DFT results

* inverse perovskite Ba3SiO(001): r2SCAN+rVV10 surface energy 0.63 J/m²